First-principles data

Crystal	Space group	Functional	Result
hafnium ruthenium germanide (HfRu4Ge2)	P4_2/mnm	r²SCAN	crystal density 11.25 g/cc; atomization energy per atom 5.90 eV atom⁻¹; D(E_F) 0.728 per eV per atom
TaV2Ge2C2	P-3m1	GGA-PBEsol	crystal density 8.55 g/cc; decomposition energy (negative if stable) 52 meV atom⁻¹; D(E_F) 0.69 per eV per atom
AgCuGaAlS4	I-4	r2SCAN+rVV10	crystal density 4.19 g/cc; decomposition energy (negative if stable) 20 meV atom⁻¹; atomization energy per atom 4.08 eV atom⁻¹
Sc3SiS2	Immm	r²SCAN	crystal density 3.36 g/cc; decomposition energy (negative if stable) 10 meV atom⁻¹; atomization energy per atom 5.48 eV atom⁻¹; D(E_F) 0.29 per eV per atom
cesium magnesium ruthenium bromide (Cs6Mg5RuBr18)	P-31m	r2SCAN+rVV10	crystal density 4.34 g/cc; decomposition energy (negative if stable) 15 meV atom⁻¹; atomization energy per atom 3.32 eV atom⁻¹
RhPtAs	Fm-3m	r2SCAN+rVV10	crystal density 12.93 g/cc; decomposition energy (negative if stable) 89 meV atom⁻¹; atomization energy per atom 5.32 eV atom⁻¹; D(E_F) 0.74 per eV per atom
barium protactinium rhenium nitride (BaPaReN4)	P4/nmm	r2SCAN+rVV10	crystal density 10.04 g/cc; decomposition energy (negative if stable) 59 meV atom⁻¹; atomization energy per atom 6.28 eV atom⁻¹; D(E_F) 0.50 per eV per atom
intermetallic Ta2FeAl3	R-3m	r²SCAN	crystal density 9.28 g/cc; decomposition energy (negative if stable) -42 meV atom⁻¹; atomization energy per atom 5.58 eV atom⁻¹; D(E_F) 0.45 per eV per atom
intermetallic Zr5Pt2In4	Pnma	r²SCAN	crystal density 9.43 g/cc; decomposition energy (negative if stable) -3 meV atom⁻¹; atomization energy per atom 5.21 eV atom⁻¹; D(E_F) 0.44 per eV per atom
lanthanum nickel phosphide (La2NiP)	Cmcm	LDA	crystal density 6.25 g/cc; D(E_F) 0.56 per eV per atom
La3Sc2Sn3	P63/mcm	r2SCAN+rVV10	crystal density 6.07 g/cc; decomposition energy (negative if stable) 70 meV atom⁻¹; atomization energy per atom 4.69 eV atom⁻¹; D(E_F) 0.56 per eV per atom
thallium calcium oxide (Tl2CaO2)	R-3m	rev-vdW-DF2	crystal density 8.24 g/cc; decomposition energy (negative if stable) -22 meV atom⁻¹